[DFT-PBEsol] Mg₂CdFeO₄ in P4/mmm, at p = 2.5 GPa: DOS within ~0.2 eV of E_F = 0.392 states/eV per atom, near-E_F spin polarization = -71.33 %, max. atomic spin moment m_s = 2.782 Bohr magnetons
[DFT-PBEsol] Zr₂Ge₂TeO in P4mm, at p = 10 GPa (remark: doubtful: the average over energy may be far from the value at the Fermi level itself, and can even change the other way): DOS within ~0.2 eV of E_F = 0.161 states/eV per atom
[DFT-PBEsol] TaPtAl₂ in Pmc2₁, ε_[001] = -2%, uniaxial: DOS within ~0.2 eV of E_F = 0.496 states/eV per atom, elastic strain energy = 2.575 meV/atom, applied uniaxial stress (σ > 0 for tension) = -2.721 GPa
[LAK] tetragonal WSi₂, -2.4% (001) biaxial strain: DOS within ~0.2 eV of E_F = 0.067 states/eV per atom, elastic strain energy = 27.62 meV/atom, avg. in-plane stress (+ = tension) = -14.22 GPa
[LAK] BaSrRuO4 in I4mm, -4.5% biaxial strain in the (001) plane: DOS within ~0.2 eV of E_F = 0.379 states/eV per atom
[DFT (LDA)] SnNbTe₄ in P-6m2: DOS within ~0.2 eV of E_F = 0.887 states/eV per atom
[DFT-PBEsol] TiPtSi₂ in Pmmm: DOS within ~0.2 eV of E_F = 0.544 states/eV per atom, average electron speed at the Fermi level = 4.599 10⁵ m/s, VRH shear modulus G = 43.26 GPa, Young's modulus (Voigt–Reuss–Hill average) = 120.0 GPa, ν_H = 0.387, polycrystalline longitudinal sound velocity = 5.134 km/s
[DFT-PBEsol] Hf₂CN in R-3m, ε_[0001] = +3%, uniaxial: DOS within ~0.2 eV of E_F = 0.232 states/eV per atom, average electron speed at the Fermi level = 8.911 10⁵ m/s